DFT results

| formula | symmetry | system | theory | remark | result |
|---|---|---|---|---|---|
| (100) Ca3Pt2Au surface | Cmmm, orthorhombic | film 7.4 angstroms in thickness | v2-sregTM | - | workfunction 3.2 eV |
| (010) SrAuIn surface | Pnma, orthorhombic | film 4.7 angstroms in thickness | PET-OMat-S (machine-learned potential) | - | surface energy per unit area 0.6 J/m² |
| TaNb2WS8 | Imm2, orthorhombic | neutral V(S) center (site 1 of 4), supercell of 24 atoms | MS-B86bl | doubtful: the cells may differ in a second way, such as a distortion that only some of them made, so their differences needn't come from the stated change | density of states N(E) averaged over approximately EF ± 0.4 eV 0.495 states/eV per atom |
| (110) CdCN2 surface | I-42d, tetragonal | film 10.3 angstroms in thickness | HSE06 | - | theoretical band gap Eg 3.5 eV |
| (110) ZnO surface | I4cm, tetragonal | film 9.0 angstroms in thickness | PBEsol | - | surface energy per unit area 1.0 J/m² |
| Ru2Co3NiAl6 | Pmmm, orthorhombic | neutral Ni(Ru) center, 24-atom supercell, referenced to the pure elements | SevenNet-0 (machine-learned potential) | - | defect formation enthalpy ΔHf 0.2 eV |
| SnBiSbTe4 | - | ultrathin sheet | rVV10 | - | valence band maximum below the vacuum level 5.1 eV |
| InAu5Sb2 | P2_1/m, monoclinic | - | HSE06 | - | theoretical band gap Eg 0.0 eV |
| (001) Ni4Cu4Zn surface | I4/mmm, tetragonal | film 7.1 angstroms in thickness | r2SCAN | - | theoretical band gap Eg 0.0 eV |
| ordered Nb2Se0.75S0.25 | I4mm, tetragonal | - | r2SCAN | - | density of states N(E) averaged over approximately EF ± 0.4 eV 0.559 states/eV per atom |
| Ba3MgO | Pm-3m, cubic | - | PBEsol | - | isotropic Poisson ratio (VRH) 0.316; aggregate compressional wave velocity VP 3.178 km s⁻¹; vt (polycrystal) 1.648 km s⁻¹; θD^el 170.8 K |
| La3Pt3Ge | P-1 | Zn substituting for Ge, 1 in 4 | HSE06 | - | density of states N(E) averaged over approximately EF ± 0.4 eV 0.577 states/eV per atom |
| RbSO4F | P-1, triclinic | Cl(O) center (site 4 of 4), 1 out of 16 | r2SCAN | - | a 5.667 angstrom; b 5.711 angstrom; unit cell dimension c 7.475 angstrom; average distance from the dopant atom to the nearest neighboring atom 2.142 angstrom; volume change per atom 5.344 % |
| Ta3Au2 | I4/mmm, tetragonal | neutral V(Ta) center (next to 2 Au and 12 Ta), supercell size: 25 atoms, chemical potential limit: Ta-rich | BEEF-vdW | doubtful: it includes the strain energy of another functional's geometry | defect formation enthalpy ΔHf 2.9 eV |
| chalcopyrite ZnSnAs2 | - | Co(Zn) center, 1 out of 10 | LDA | doubtful: it includes the strain energy of another functional's geometry | substitution energy E_sub 1.7 eV |
| Ta2NbFe8Ga | P3m1, trigonal | neutral V(Ta) center (next to 12 Fe, 3 Ga and 1 Nb), 36-atom supercell, referenced to the pure elements | MACE-MPA-0 (machine-learned potential) | - | defect formation enthalpy ΔHf 3.2 eV |
| Sc3Ag2Ga4 | C2/m, monoclinic | - | SevenNet-l3i5 (machine-learned potential) | - | average volume per atom 19 Å3/atom |
| Nb3W3Ga2 | R32 | - | r2SCAN | - | ρ 12.41 g/cc; mean nearest-neighbour (NN) spacing 2.602 angstrom; a 7.177 angstrom; unit cell dimension c 8.723 angstrom; avg. distance from W to its 14 NNs 2.939 angstrom; avg. distance from Nb to its 14 NNs 2.944 angstrom |
| stannite Cu2HgGeTe4 | - | Tl(Hg) center, 1 out of 4 | r2SCAN+rVV10 | - | substitution energy E_sub 0.4 eV |
| PdFeOTe | P4/nmm, tetragonal | - | BEEF-vdW | - | density of states N(E) averaged over approximately EF ± 0.2 eV 0.742 states/eV per atom; spin polarisation of the electronic states near the Fermi level -37.22 %; highest spin magnetic moment among all atomic sites 2.932 Bohr magnetons |
| Cd3Hg2STe4 | P1, triclinic | - | r2SCAN+SOC | doubtful: it includes the strain energy of another functional's geometry | E_form -0.4 eV atom⁻¹ |
| MnIn2GeO6 | R3, rhombohedral | Cu(Mn) center, 1 out of 4 | r2SCAN+rVV10 | doubtful: the moment doesn't fit the electron count, so bands are partly filled on this k-mesh | total spin magnetic moment of the cell 15.22 Bohr magnetons; highest spin magnetic moment among all atomic sites 4.189 Bohr magnetons |
| RbInPo | P2_1/m, monoclinic | - | r2SCAN | - | a 4.659 angstrom; b 5.542 angstrom; unit cell dimension c 10.06 angstrom; ρ 5.375 g/cc; mean nearest-neighbour (NN) spacing 3.253 angstrom; avg. distance from Po to its 2 NNs 3.064 angstrom |
| Ca3Ga3Si | P-1 | - | r2SCAN | - | density of states N(E) averaged over approximately EF ± 0.4 eV 0.462 states/eV per atom |